First-principles data

## HfZrN in P3m1, #156, (112̄0) surface plane, d_slab = 11.3 Å
r²SCAN+SOC results
remark: doubtful: it includes the strain energy of another functional's geometry
γ_surf: 2.20 J/m²

## Y₃Pd₂Sn₃ in P6̄2m, #189, (101̄0) surface plane, d_slab = 19.6 Å
optB88-vdW results
remark: doubtful: it includes the strain energy of another functional's geometry
γ_surf: 1.32 J/m²

## RuCu in P6̄m2, #187, (112̄0) surface plane, d_slab = 7.8 Å
r2SCAN meta-GGA results
average nearest-neighbour interatomic distance: 2.488 Å
extent of the slab's atomic coordinates along the surface normal: 6.231 Å
shortest interatomic distance: 2.463 Å

## Hf₅In in P6̄2m, #189, (101̄0) surface plane, d_slab = 9.4 Å
BEEF-vdW results
work function Φ: 3.54 eV

## Zr₂NbCo₄Ge₄ in Imm2, #44
DFT (PBEsol) results
bulk modulus K: 191 GPa

## In₃Al₂NP₄ in Cm, #8, (010) surface plane, d_slab = 3.9 Å
r²SCAN+rVV10 results
IP: 5.97 eV

## Hf3S4Se2, Y substituting for Hf in a sheet, 1 in 12
HSE06 hybrid DFT results
calculated E_gap (HOMO-LUMO): 0.000 eV

## Ba₂Pd₄Sn₃Bi in C222, #21, point defect Ga_Sn (5-fold site), 1 out of 9
DFT (PBEsol) results
a: 6.766 Å
cell parameter along the b axis: 6.808 Å
unit-cell edge length c: 10.42 Å
average bond length at the dopant site (5 nearest neighbors): 2.509 Å
change in cell volume per atom: -1.210 %

## H-phase Ti₂AlN, point defect Bi_Ti, 1 out of 16
DFT-LDA results
remark: doubtful: it includes the strain energy of another functional's geometry
energy of substitution: 5.45 eV

## MgLa₂Pt₃Zn₄ in C222, #21, point defect Al_Zn (site 1 of 3), 1 out of 12
r2SCAN meta-GGA results
DOS within ~0.4 eV of EF: 0.522 states/eV per atom

## SnSi₃ in Pmmn, #59, (100) surface plane, H-terminated 6.0 Å slab
MS-B86bl results
E_vac − E_CBM: 3.08 eV

## W₂SnS₄Se₂, neutral point defect Vac_W (next to 3 S and 3 Se) in a sheet, 27-atom simulation cell
PBE0@PBE results
remark: doubtful
E_vac − E_CBM: 4.59 eV

## Mg₄CuZn, (100) surface slab, thickness ≈ 13 Å, Ca substituted for the outermost Mg
r2SCAN meta-GGA results
DOS within ~0.2 eV of EF: 0.508 states/eV per atom

## In₆Se₅S in P3m1, #156
r²SCAN+D3(BJ) results
calculated widest DOS gap near the Fermi level EF: 0.861 eV
calculated E_gap (HOMO-LUMO): 0.861 eV

## VPt₄ in I4/m, #87
DFT (PBEsol) results
C33: 390.6 GPa
C44: 144.5 GPa
νH: 0.326
aggregate compressional wave velocity VP: 4.761 km/s
shear sound speed (polycrystalline): 2.421 km/s
elastic Debye temperature θD: 331.0 K

## Zr3Al2 in P42/mnm, (100) surface, 15.2 Å film
HSE06 hybrid DFT results
work function Φ: 3.63 eV